Simulation summary

MACE-MPA-0 (machine-learned potential) gives monoclinic ordered Hf0.8Zr0.2O2 in C2/m, monoclinic an E_form of -3.62 eV/atom.
DFT (PBEsol) predicts that zinc-blende SiGe in F-43m has a cell parameter a of 5.538 Å, a ρ_calc of 3.938 g cm⁻³, an avg. NN distance r_NN of 2.398 Å, a shortest Ge–neighbor distance in the first coordination shell of 2.398 Å and a longest Ge–neighbour distance in the first coordination sphere of 2.398 Å.
DFT (PBEsol) predicts that hexagonal WSiC2 in P6_3mc, hexagonal has a density of states within about 0.2 eV of the Fermi energy of 0.359 states/eV per atom, an arithmetic mean of the Voigt and Reuss shear moduli of 114.5 GPa, an E_Hill of 295.4 GPa, a stiffness matrix element C11 of 411.6 GPa, a stiffness matrix element C12 of 154.1 GPa and a stiffness matrix element C13 of 125.2 GPa.
DFT (PBEsol) predicts that rhombohedral HfZr2Ti2N5 in R-3m, rhombohedral (-2.4% biaxial (0001) strain at constant perpendicular cell length) has an avg. NN distance r_NN of 2.151 Å, a shortest Hf–neighbor distance in the first coordination shell of 2.187 Å and a longest Hf–neighbour distance in the first coordination sphere of 2.187 Å.
DFT (PBE) gives hexagonal Ge5Sn in P-62m, hexagonal a lowest optical phonon frequency at Γ (imaginary shown as negative) of 46.11 cm^-1.
PBE+D3(BJ) gives Ta2Mo2O11 in R-3m (at 2 GPa) a calculated smallest valence-to-conduction band gap at the same k-point of 2.720 eV.
EAM (force field) gives CsCl-type nickel monoaluminide (ε_biax = -0.8% in the (111) plane) a strain-induced change in total energy of 1.680 meV atom⁻¹ and an average in-plane stress (tensile positive) of -3.009 GPa.
optB86b-vdW predicts that LaYAl2O6 in I-42m has an electron effective mass m* of 0.68 m0.
DFT (PBEsol) predicts that normal spinel magnesium orthostannate has a calculated smallest valence-to-conduction band gap at the same k-point of 1.830 eV.
PBE+U gives trigonal KFeW2O8 in P-3m1, trigonal a largest local magnetic moment (spin contribution) of 4.370 μ_B.
LAK gives orthorhombic HfSnSi2O8 in Immm, orthorhombic a cell volume per atom of 10.1 Å³ per atom.
DFT (PBEsol) predicts that WMn in R-3m (remark: not the ground state) has a density of states within about 0.2 eV of the Fermi energy of 1.257 states/eV per atom, an avg. Fermi velocity v_F of 3.765 10⁵ m/s, a spin polarization near the Fermi level of 9.49 %, a largest local magnetic moment (spin contribution) of 1.142 μ_B and a ΔE (vs. Cmm2 phase) of 233.9 meV atom⁻¹.
LDA (VWN) predicts that monoclinic CuInTe2 (copper indium ditelluride) in C2/m, monoclinic (ε_biax = +0.5% in the (100) plane) has a density of states within about 0.2 eV of the Fermi energy of 0.665 states/eV per atom and an avg. Fermi velocity v_F of 5.790 10⁵ m/s.
DFT-LDA predicts that cubic Mn4Ni3Pd in Im-3m, cubic (ε_biax = +2% in the (111) plane) has a cell parameter a of 5.776 Å, a ρ_calc of 8.663 g cm⁻³, an avg. NN distance r_NN of 2.452 Å, a shortest Ni–neighbor distance in the first coordination shell of 2.452 Å, a longest Ni–neighbour distance in the first coordination sphere of 2.517 Å and a strain perpendicular to the (111) plane of -0.953 %.
rev-vdW-DF2 gives orthorhombic ordered GeSe0.75S0.25 in Cmc2_1, orthorhombic an E_form of -0.28 eV/atom.
DFT-LDA predicts that tetragonal SnF4 (stannic fluoride) in I4/mmm, tetragonal (ε_biax = -0.8% in the (001) plane) has a hole eff. mass (directional harmonic avg.) of 2.763 m0, a strain-induced change in total energy of 2.308 meV atom⁻¹ and an average in-plane stress (tensile positive) of -2.756 GPa.
MACE-MPA-0 (machine-learned potential) predicts that Zn4SnSiO8 in I-4 has a lowest optical phonon frequency at Γ (imaginary shown as negative) of 79.67 cm^-1.
DFT (PBEsol) predicts that monoclinic GeSn2N4 in P2_1/m, monoclinic (pressure: 5 GPa) has a cell volume per atom of 14.6 Å³ per atom.
GFN1-xTB (tight binding) predicts that tetragonal Si2CGe in I-42d, tetragonal (ε_biax = +2% in the (001) plane) has an electron effective mass m* of 0.33 m0.
r2SCAN meta-GGA predicts that rhombohedral moly disulfide (ε_biax = -0.5% in the (0001) plane) has an electron effective mass m* of 0.59 m0. In the lab, MoS2 (P63/mmc) shows an electron mass of 0.85 m_e (approximate, electron-doped surface layer, density of order 1e13 cm-2, ARPES).
DFT (PBEsol) gives trigonal InAl2As2Sb in P3m1, trigonal a cell volume per atom of 26.5 Å³ per atom.
MACE-MPA-0 (machine-learned potential) gives a sheet of ZrSnTe4 (+1% biaxial strain in its plane) a strain-induced change in total energy of 1.351 meV atom⁻¹ and an avg. in-plane σ_2D (tension > 0) of 0.419 N/m.
GLLB-SC predicts that rhombohedral Li2TaNbO6 in R3, rhombohedral (ε_biax = +2% in the (0001) plane) (remark: doubtful) has an electron effective mass m* of 1.82 m0.
DFT (PBE) predicts that monoclinic ordered Sc0.6In0.4N in C2/m, monoclinic (remark: without LO-TO splitting) has a maximum zone-center phonon frequency (no LO-TO splitting) of 522 cm^-1.